vitreous GeSe2, reaction Ge-Se + HCl → Ge-Cl + H-Se of one molecule with one Ge-Se bond, at one 2.35 Å bond picked as typical, with the attacked Ge bonded to 4 Se, and the leaving Se to 2 Ge at an angle of 107° to the bond, at the transition state / r2SCAN+rVV10 (remark: a learned potential made the glass; the highest of 2 saddles) / q_Bader(attacked Ge) 0.98 e / q_Bader(leaving Se) -0.18 e / partial charge (Bader) on the molecule's Cl -0.66 e / net Bader charge on the transferring H 0.11 e
vitreous GeSe, reaction Ge-Se + H2O → Ge-OH + H-Se of one molecule with one Ge-Se bond, at one 2.37 Å bond picked as typical, with the attacked Ge bonded to 2 Se and 2 Ge, and the leaving Se to 2 Ge at an angle of 107° to the bond, with the molecule beside it, before it reacts / r2SCAN+rVV10 (remark: a learned potential made the glass; other bonds change too) / q_Bader(attacked Ge) 0.51 e / q_Bader(leaving Se) -0.63 e / partial charge (Bader) on the molecule's O -1.30 e / net Bader charge on the transferring H 0.59 e